Calculated properties

According to GFN1-xTB (tight binding), Al1 As3 Ga2 (Cm, #8) has an E − E(Cmc21 order, 33% unlike pairs) of -4.040 meV per atom.